Calculated properties

With strained cells' stresses (r²SCAN), we obtain for BaAgScTe3 (Cmcm, No. 63) (temperature: 600, bands: hse06, carriers: electrons, doping: 19) a longitudinal modulus, as AMSET was given it of 68 GPa.